When the K_{Hf} defect in ordered Hf₀.₅Zr₀.₅O₂ (space group P2₁) (alloy with an ordered atomic arrangement) is calculated with DD-RSH-CAM, the distance from the K atom to its nearest neighbour, O (charge -3) is 2.29 Å and the displacement of the K atom from the lattice site (charge -3) is 0.10 Å.